compound  symmetry  theory  remark  total magnetic moment per atom [μB/atom]  lab value
tetragonal HfIr3H  P4mm, #99  DFT-r2SCAN  -  0.00  -
LuAu2ScSe2S2  Pmc21  r²SCANh  -  0.00  -
RuOs3Si4  R3  DFT-r2SCAN  -  0.00  -
triclinic Ba5SrTe2O12  P-1, #2  r²SCAN+rVV10  -  0.00  -
L10 FeNi  P4/mmm  OFR2  -  1.64  Fe0.5Ni0.5 (alloy, Fm-3m): saturation moment per atom = 1.56 μB (single crystal, 300 K, disordered, volume magnetization)
Cu6AlSi  Pmm2  DFT-r2SCAN  -  0.00  -
orthorhombic In4GaN5  Cmc21, #36  r²SCAN+rVV10  -  0.00  -
triclinic MoO3  P-1, #2  rev-vdW-DF2  -  0.00  -
cubic V3Cr3Al2  Ia-3d, #230  DFT-r2SCAN  the magnetic order is undecided  0.23  -
triclinic Sr2RuPbC24H24Cl8  P-1, #2  r²SCAN+rVV10  -  0.00  -
trigonal BaSr2Hf6N9  P-31m, #162  DFT-r2SCAN  -  0.00  -
hexagonal TiVOs6B16  P-6m2, #187  DFT-r2SCAN  -  0.00  -